## reaction 22/7 Mo5Si3(s) + Mo(C6H6)2(g) → 33/7 MoSi2(s) + 12 MoC(s) + 6 H2(g)
r2SCAN+rVV10//rev-vdW-DF2 results
remark: this method missed its lab check, putting depositions too far uphill
ΔE_el for the reaction: -3.21 eV
free energy change of the reaction at 200 °C, 1 bar of each gas: -6.88 eV
free energy change of the reaction at 300 °C, 1 bar of each gas: -7.31 eV
free energy change of the reaction at 400 °C, 1 bar of each gas: -7.78 eV

## hydroxylated α-Al2O3(0001), with 15.3 bridging OH per nm², band of the symmetric Mo-F stretch of F bonded to Mo (one mode per cell) at the reacting site after the step O-H* + O-MoF5* → (O)2MoF4* + HF (earlier: MoF6 binds at O-H and loses F as HF), 1.4 nm² cell
r2SCAN+rVV10 results
remark: not checked against measurements; the product may have lower forms; less sure, as it couples to atoms that were held
IR intensity per cell with the field normal to the surface: 47 km/mol